Compound & Space group & Case & Method & Remark & Workfunction [eV] & experiment \\
\hline
VWSi4 & Cmmm & (010) surface, 11.7 Å film & r2SCAN+rVV10 & - & 4.48 & - \\
L10 PtZn(110) slab & P4/mmm, No. 123 & 10.2 Å film & revPBE & - & 4.52 & - \\
D023 hafnium trialuminide(100) slab & - & 4.0 Å film & PBE & - & 3.97 & - \\
ordered Zr$_{0.5}$Ti$_{0.5}$Si(010) slab & Pmc2$_{1}$, No. 26 & 10.4 Å film & LDA & - & 3.99 & - \\
CoGePtSi(100) slab & Pmn2$_{1}$, No. 31 & 7.0 Å film & PBEsol & - & 4.80 & - \\
hcp Pb & P63/mmc & (10-10) surface, 12.0 Å film & LDA & - & 3.80 & Pb (Fm-3m): work function 4.3 eV (photoelectric effect) \\
Al$_{2}$NiRu(110) slab & P4/mmm, No. 123 & 6.3 Å film & PBEsol & - & 4.87 & - \\
carbon & - & 2D sheet, under +3.2% of biaxial strain in its plane & LAK & doubtful & 4.48 & - \\
GeRu(110) slab & Pm$\bar{3}$m, No. 221 & 17.2 Å film & PBE & - & 4.77 & - \\
S$_{2}$Se$_{2}$SnZr & P2/m, No. 10 & 2D sheet, 3 layers & PBE+rVV10L & - & 6.12 & - \\
epsilon-FeSi-type nickel monosilicide(001) slab & - & 8.9 Å film & r2SCAN+rVV10 & - & 4.86 & NiSi (Pnma): work function 4.84 eV (approximate value) \\
AlMnNi(11$\bar{2}$0) slab & P6$_{3}$/mmc, No. 194 & 6.2 Å film & PBE & - & 4.71 & - \\
Ti2WSi6 & C222 & (001) surface, 6.5 Å film & r2SCAN & - & 3.72 & - \\
Ta2WMoSi8 & Cmm2 & (010) surface, 8.0 Å film & PBE & - & 4.29 & - \\
C$_{3}$Ta$_{2}$Ti(001) slab & Immm, No. 71 & 4.7 Å film & LDA & - & 4.52 & - \\
C49-titanium disilicide(001) slab & - & 5.4 Å film & LDA & - & 4.70 & TiSi2 (Fddd): work function 4 eV (approximate mid-value of reported values) \\
NbS$_{2}$Te$_{2}$W & Cm, No. 8 & 2D sheet, 2 layers & r2SCAN+rVV10 & doubtful & 4.95 & - \\
boron nitride & - & (110)-oriented slab, about 8 Å thick, with In for the outermost B & PBE & - & 3.90 & - \\
PbSe$_{3}$Sn & - & 2D sheet & HSE06 & doubtful: this k-mesh is coarse for a metal & 6.10 & - \\
RhPt & R-3m & (11-20) surface, 9.5 Å film & PBEsol & - & 5.05 & - \\
HfNZr(100) slab & Pmn2$_{1}$, No. 31 & 8.1 Å film & PBEsol & - & 3.21 & - \\
LaOs$_{2}$Si$_{2}$(100) slab & I4/mmm, No. 139 & 4.2 Å film & r2SCAN & - & 4.08 & - \\
half-Heusler hafnium nickel tin(110) slab & F$\bar{4}$3m, No. 216 & 8.6 Å film & PBE & - & 4.16 & - \\
IrNiGe2 & Pmn21 & (100) surface, 7.3 Å film & PBE & - & 4.65 & - \\